[SevenNet-0 (machine-learned potential)] Co₅Ni (P4/mmm, #123), cell parameters taken from Rh₅Ni (remark: without LO-TO splitting): top optical phonon = 147 cm⁻¹
[PET-OMat-S (machine-learned potential)] Ni2CuSi (I4/mmm) (remark: without LO-TO splitting): top optical phonon = 304 cm⁻¹
[MN15-L] ordered Ge₀.₃₇₅Si₀.₆₂₅ (P-43m, #215): calculated band gap = 0.83 eV
[DFT (r2SCAN)] Cd2GeSiSb4 (I-4): lowest optical phonon at the zone centre (negative if imaginary) = 37.64 cm⁻¹, mean lattice thermal conductivity at 300 K = 5.910 W/(m K), lattice thermal conductivity across the c axis at 300 K = 6.087 W/(m K), lattice thermal conductivity along the c axis at 300 K = 5.556 W/(m K), mean lattice thermal conductivity at 300 K with a single isotope of each element = 5.990 W/(m K)